DFT results

| compound | symmetry | system | functional | remark | result |
|---|---|---|---|---|---|
| VMn3Se6 | R3 | Ti on the Mn site (Ti_Mn) (site 2 of 3), substitution level 1/9 | HSE03 | not the ground state | total spin moment ms of the cell 39.06 Bohr magnetons; largest single-site spin moment (m_max) 4.157 Bohr magnetons |
| MgTl2MnF6 | Fm-3m | Cl substituting for F, 1 in 18 | r²SCAN+rVV10 | - | total spin moment ms of the cell 15 Bohr magnetons; largest single-site spin moment (m_max) 4.446 Bohr magnetons |
| CdGa5Al5O16 | Cm | neutral Ga vacancy (site 1 of 4), 27-atom cell | DFT (PBEsol) | - | total spin moment ms of the cell 3 Bohr magnetons; largest single-site spin moment (m_max) 0.469 Bohr magnetons |
| Ga6AlN7 | R3m | Si substituting for N (site 1 of 7), 4.76% Si | r2SCAN meta-GGA | doubtful: the moment doesn't fit the electron count, so bands are partly filled on this k-mesh | total spin moment ms of the cell 0.750 Bohr magnetons; largest single-site spin moment (m_max) 0.168 Bohr magnetons |
| MgAl2O4 spinel | Fd-3m | Pt on the Mg site (Pt_Mg), substitution level 1/8 | DFT (PBEsol) | - | total spin moment ms of the cell 2 Bohr magnetons; largest single-site spin moment (m_max) 1.053 Bohr magnetons |
| L12 Ni3Fe | - | Ge on the Ni site (Ge_Ni), substitution level 1/24 | r²SCAN+rVV10 | doubtful | total spin moment ms of the cell 41.14 Bohr magnetons |
| MnHfF6 | Fm-3m | neutral antisite Hf on the Mn sublattice (Hf_Mn), 32-site supercell | TASK | - | total spin moment ms of the cell 17 Bohr magnetons; largest single-site spin moment (m_max) 4.718 Bohr magnetons |
| LaPbSbO6 | P312 | neutral H interstitial defect (H_i), 27-site supercell | r2SCAN meta-GGA | - | total spin moment ms of the cell 1 Bohr magnetons; largest single-site spin moment (m_max) 0.197 Bohr magnetons |
| GaAl2BAs4 | R3m | neutral Al vacancy defect (Vac_Al) (site 1 of 2), 32-site supercell | PBEsol+D3 | doubtful | total spin moment ms of the cell 0.991 Bohr magnetons |
| GeBrAt | P3m1 | neutral At vacancy defect (Vac_At), 27-site supercell | rVV10 | doubtful | total spin moment ms of the cell 0.496 Bohr magnetons; largest single-site spin moment (m_max) 0.059 Bohr magnetons |
| Cu2ZnSiSe4 | Pmn21 | Ni substituting for Cu, 1 in 8 | r2SCAN meta-GGA | - | total spin moment ms of the cell 1 Bohr magnetons; largest single-site spin moment (m_max) 0.870 Bohr magnetons |
| 24R-SiC | R3m | Zn on the Si site (Zn_Si) (site 1 of 8), 4.17% Zn-doped | WC | doubtful: the moment doesn't fit the electron count, so bands are partly filled on this k-mesh | total spin moment ms of the cell 0.914 Bohr magnetons; largest single-site spin moment (m_max) 0.176 Bohr magnetons |
| InCdBr3 | Pnma | Te on the Br site (Te_Br) (2-fold site), substitution level 1/24 | DFT-LDA | - | total spin moment ms of the cell 1 Bohr magnetons; largest single-site spin moment (m_max) 0.473 Bohr magnetons |
| zinc-blende GaP | F-43m | Se on the Ga site (Se_Ga), substitution level 1/16 | DFT (PBEsol) | - | total spin moment ms of the cell 1 Bohr magnetons; largest single-site spin moment (m_max) 0.238 Bohr magnetons |
| Bi3SbSTe5 | Cm | neutral Bi vacancy (site 2 of 3), 30-atom cell | PBEsol+D3(BJ) | doubtful: the moment doesn't fit the electron count, so bands are partly filled on this k-mesh | total spin moment ms of the cell 0.859 Bohr magnetons; largest single-site spin moment (m_max) 0.139 Bohr magnetons |
| UAs | Fm-3m | neutral U vacancy defect (Vac_U), 32-site supercell | DFT-LDA | doubtful | total spin moment ms of the cell 30.98 Bohr magnetons |